Mg2HgZnS4 (#8) by r²SCAN => photon energy at which the absorption coefficient reaches 10 μm⁻¹ 3.017 eV, power reflection coefficient at 589 nm 19.35 %, n(589 nm) 2.558, optical extinction coefficient at a wavelength of 589 nm 0.168, n(193 nm) 2.578, optical extinction coefficient at a wavelength of 193 nm 1.536
MoSe2 (#187), at 0.5 GPa by r2SCAN+D3(BJ) => photon energy at which the absorption coefficient reaches 10 μm⁻¹ 1.754 eV, power reflection coefficient at 589 nm 40.57 %, n(589 nm) 4.418, optical extinction coefficient at a wavelength of 589 nm 0.615, n(193 nm) 1.430, optical extinction coefficient at a wavelength of 193 nm 2.420; vs measured: MoSe2 (2H, P63/mmc) at ambient pressure: refractive index = 4.83 (at 750 nm, Kramers-Kronig reflectivity)
NiAs-type BaO (P63/mmc) by revM06 => photon energy at which the absorption coefficient reaches 10 μm⁻¹ 6.237 eV, power reflection coefficient at 589 nm 9.699 %, n(589 nm) 1.905, optical extinction coefficient at a wavelength of 589 nm 0.000, n(193 nm) 2.353, optical extinction coefficient at a wavelength of 193 nm 0.165; vs measured: BaO (Fm-3m): refractive index = 1.98 (at 589 nm, made by fusion)
Bi3GaS3Te3 (#6), +2.4% equibiaxial strain in (001) by GW (G0W0@r2SCAN) => photon energy at which the absorption coefficient reaches 10 μm⁻¹ 2.081 eV, power reflection coefficient at 589 nm 42.65 %, n(589 nm) 4.710, optical extinction coefficient at a wavelength of 589 nm 0.496, n(193 nm) 0.928, optical extinction coefficient at a wavelength of 193 nm 1.766
PbS2O8 (C2/m) by rev-vdW-DF2 => photon energy at which the absorption coefficient reaches 10 μm⁻¹ 1.442 eV, power reflection coefficient at 589 nm 33.73 %, n(589 nm) 0.792, optical extinction coefficient at a wavelength of 589 nm 1.253, n(193 nm) 1.548, optical extinction coefficient at a wavelength of 193 nm 0.328
VAsO5 (#129), with the lattice vectors of VPO5 by HSE06+D3 => photon energy at which the absorption coefficient reaches 10 μm⁻¹ 4.696 eV, power reflection coefficient at 589 nm 11.28 %, n(589 nm) 2.011, optical extinction coefficient at a wavelength of 589 nm 0.000, n(193 nm) 1.986, optical extinction coefficient at a wavelength of 193 nm 0.334
Sr2Ca2Bi2Se (#139), at 1 GPa by HSE06 => photon energy at which the absorption coefficient reaches 10 μm⁻¹ 1.612 eV, power reflection coefficient at 589 nm 36.91 %, n(589 nm) 3.776, optical extinction coefficient at a wavelength of 589 nm 1.062, n(193 nm) 0.946, optical extinction coefficient at a wavelength of 193 nm 1.504
PbAl2HfO6 (Amm2) by HSE06 => photon energy at which the absorption coefficient reaches 10 μm⁻¹ 5.705 eV, power reflection coefficient at 589 nm 11.59 %, n(589 nm) 2.032, optical extinction coefficient at a wavelength of 589 nm 0.000, n(193 nm) 2.481, optical extinction coefficient at a wavelength of 193 nm 0.625
CrRuP (#62), at 5 GPa by PBEsol => photon energy at which the absorption coefficient reaches 10 μm⁻¹ 0.708 eV, power reflection coefficient at 589 nm 60.68 %, n(589 nm) 4.080, optical extinction coefficient at a wavelength of 589 nm 3.962, n(193 nm) 1.963, optical extinction coefficient at a wavelength of 193 nm 2.105
4H-SnS2, +2% [11-20] uniaxial strain, lateral dimensions fixed by r²SCAN => photon energy at which the absorption coefficient reaches 10 μm⁻¹ 3.035 eV, power reflection coefficient at 589 nm 24.20 %, n(589 nm) 2.937, optical extinction coefficient at a wavelength of 589 nm 0.018, n(193 nm) 2.455, optical extinction coefficient at a wavelength of 193 nm 2.269; vs measured: unstrained SnS2 (P-3m1): refractive index = 2.85 (at 589 nm, middle principal value)
ZrSe3 (#11), +3% equibiaxial strain in (001) by r2SCAN-L => photon energy at which the absorption coefficient reaches 10 μm⁻¹ 1.782 eV, power reflection coefficient at 589 nm 31.36 %, n(589 nm) 3.457, optical extinction coefficient at a wavelength of 589 nm 0.532, n(193 nm) 1.078, optical extinction coefficient at a wavelength of 193 nm 1.900
Na2CdBr4 (#65), uniaxial [001] strain of -1.5% by HSE06 => photon energy at which the absorption coefficient reaches 10 μm⁻¹ 5.335 eV, power reflection coefficient at 589 nm 7.739 %, n(589 nm) 1.771, optical extinction coefficient at a wavelength of 589 nm 0.000, n(193 nm) 2.150, optical extinction coefficient at a wavelength of 193 nm 0.524
BN (#216), +3.6% shear deformation between [110] and [001] by RS-DDH => photon energy at which the absorption coefficient reaches 10 μm⁻¹ 10.80 eV, power reflection coefficient at 589 nm 11.44 %, n(589 nm) 2.022, optical extinction coefficient at a wavelength of 589 nm 0.000, n(193 nm) 2.177, optical extinction coefficient at a wavelength of 193 nm 0.000; vs measured: unstrained BN (cubic (zincblende), F-43m): refractive index = 2.117 (at 589 nm, 300 K)
N (C2221) by r2SCAN+D4 => photon energy at which the absorption coefficient reaches 10 μm⁻¹ 9.045 eV, power reflection coefficient at 589 nm 2.544 %, n(589 nm) 1.380, optical extinction coefficient at a wavelength of 589 nm 0.000, n(193 nm) 1.502, optical extinction coefficient at a wavelength of 193 nm 0.000; vs measured: N2 (solid): refractive index = 1.22 (4 K)
Y6ScInN8 (P2/m) by revTPSS => photon energy at which the absorption coefficient reaches 10 μm⁻¹ 1.403 eV, power reflection coefficient at 589 nm 28.98 %, n(589 nm) 3.058, optical extinction coefficient at a wavelength of 589 nm 0.870, n(193 nm) 2.392, optical extinction coefficient at a wavelength of 193 nm 1.501
Rb2SnSeTe (#11) by HSE06 (remark: doubtful) => photon energy at which the absorption coefficient reaches 10 μm⁻¹ 2.012 eV, power reflection coefficient at 589 nm 31.50 %
chalcopyrite CuBSe2 by HSE06 => photon energy at which the absorption coefficient reaches 10 μm⁻¹ 3.650 eV, power reflection coefficient at 589 nm 23.07 %, n(589 nm) 2.848, optical extinction coefficient at a wavelength of 589 nm 0.000, n(193 nm) 2.103, optical extinction coefficient at a wavelength of 193 nm 1.837
GaAlSe2 (#187), -3% equibiaxial strain in (0001) by rev-vdW-DF2 => photon energy at which the absorption coefficient reaches 10 μm⁻¹ 2.755 eV, power reflection coefficient at 589 nm 29.00 %, n(589 nm) 3.333, optical extinction coefficient at a wavelength of 589 nm 0.066, n(193 nm) 1.921, optical extinction coefficient at a wavelength of 193 nm 2.590
SiC2N4 (Pn-3m), +3.6% biaxial strain in the (111) plane by DD-PBE0 => photon energy at which the absorption coefficient reaches 10 μm⁻¹ 7.559 eV, power reflection coefficient at 589 nm 4.514 %, n(589 nm) 1.540, optical extinction coefficient at a wavelength of 589 nm 0.000, n(193 nm) 1.825, optical extinction coefficient at a wavelength of 193 nm 0.000
Ga2AlN2P (Imm2), +0.5% biaxial strain in the (010) plane by PBEsol => photon energy at which the absorption coefficient reaches 10 μm⁻¹ 2.890 eV, power reflection coefficient at 589 nm 26.08 %, n(589 nm) 3.075, optical extinction coefficient at a wavelength of 589 nm 0.182, n(193 nm) 2.445, optical extinction coefficient at a wavelength of 193 nm 2.233
La2FeRhO6 (#148) by HSEsol => photon energy at which the absorption coefficient reaches 10 μm⁻¹ 2.583 eV, power reflection coefficient at 589 nm 22.40 %, n(589 nm) 2.797, optical extinction coefficient at a wavelength of 589 nm 0.000, n(193 nm) 2.081, optical extinction coefficient at a wavelength of 193 nm 0.797
CaGe3Te4 (Pm) by revTPSS => photon energy at which the absorption coefficient reaches 10 μm⁻¹ 0.979 eV, power reflection coefficient at 589 nm 54.98 %, n(589 nm) 4.472, optical extinction coefficient at a wavelength of 589 nm 3.129, n(193 nm) 1.117, optical extinction coefficient at a wavelength of 193 nm 1.997
CdSnBr6 (R-3), on the lattice of CdOsBr6 by r²SCAN => photon energy at which the absorption coefficient reaches 10 μm⁻¹ 2.383 eV, power reflection coefficient at 589 nm 20.31 %, n(589 nm) 2.619, optical extinction coefficient at a wavelength of 589 nm 0.220, n(193 nm) 2.369, optical extinction coefficient at a wavelength of 193 nm 1.118
MgAsP (#21), +1.5% shear deformation between [001] and [010] by HSE06 => photon energy at which the absorption coefficient reaches 10 μm⁻¹ 2.810 eV, power reflection coefficient at 589 nm 28.33 %, n(589 nm) 3.273, optical extinction coefficient at a wavelength of 589 nm 0.088, n(193 nm) 1.946, optical extinction coefficient at a wavelength of 193 nm 2.340
orthorhombic CaZrO3, uniaxial [010] strain of -1.6% by PBEsol => photon energy at which the absorption coefficient reaches 10 μm⁻¹ 4.407 eV, power reflection coefficient at 589 nm 15.04 %, n(589 nm) 2.267, optical extinction coefficient at a wavelength of 589 nm 0.000, n(193 nm) 2.176, optical extinction coefficient at a wavelength of 193 nm 1.557; vs measured: unstrained CaZrO3 (orthorhombic perovskite, Pnma): refractive index = 2.06 (at 589 nm, greatest principal value)
Hf3SnS7Se (#156) by r2SCAN+D3(BJ) => photon energy at which the absorption coefficient reaches 10 μm⁻¹ 2.210 eV, power reflection coefficient at 589 nm 33.16 %, n(589 nm) 3.693, n(193 nm) 2.498, optical extinction coefficient at a wavelength of 193 nm 1.737
ZnGeO3 ilmenite, -0.75% equibiaxial strain in (11-20) by r²SCAN => photon energy at which the absorption coefficient reaches 10 μm⁻¹ 4.749 eV, power reflection coefficient at 589 nm 11.18 %, n(589 nm) 2.004, optical extinction coefficient at a wavelength of 589 nm 0.000, n(193 nm) 2.286, optical extinction coefficient at a wavelength of 193 nm 0.344
Pb2Zn2SeTe3 (#115), with the lattice vectors of Cd2Zn2SeTe3 by r²SCAN => photon energy at which the absorption coefficient reaches 10 μm⁻¹ 1.482 eV, power reflection coefficient at 589 nm 34.25 %, n(589 nm) 3.608, optical extinction coefficient at a wavelength of 589 nm 0.846, n(193 nm) 1.440, optical extinction coefficient at a wavelength of 193 nm 2.065
Li2GeS3 (#44) by PBEsol => photon energy at which the absorption coefficient reaches 10 μm⁻¹ 3.329 eV, power reflection coefficient at 589 nm 19.69 %, n(589 nm) 2.588, optical extinction coefficient at a wavelength of 589 nm 0.125, n(193 nm) 2.292, optical extinction coefficient at a wavelength of 193 nm 1.697
InGa6P4Sb3 (#8) by mTASK => photon energy at which the absorption coefficient reaches 10 μm⁻¹ 2.443 eV, power reflection coefficient at 589 nm 31.46 %, n(589 nm) 3.540, optical extinction coefficient at a wavelength of 589 nm 0.223, n(193 nm) 1.784, optical extinction coefficient at a wavelength of 193 nm 2.707
Ba2GeO4 (#139) by LAK => photon energy at which the absorption coefficient reaches 10 μm⁻¹ 4.479 eV, power reflection coefficient at 589 nm 12.08 %, n(589 nm) 2.066, optical extinction coefficient at a wavelength of 589 nm 0.000, n(193 nm) 2.328, optical extinction coefficient at a wavelength of 193 nm 0.464; vs measured: Ba2GeO4 (orthorhombic, Pnma): refractive index = 1.87 (at 589 nm, greatest principal value)
Ba2TiGeO6 (P4/mmm), on the lattice of Ba2ZrGeO6 by GW (G0W0@HSE06) => photon energy at which the absorption coefficient reaches 10 μm⁻¹ 4.481 eV, power reflection coefficient at 589 nm 14.30 %, n(589 nm) 2.217, optical extinction coefficient at a wavelength of 589 nm 0.000, n(193 nm) 1.889, optical extinction coefficient at a wavelength of 193 nm 0.920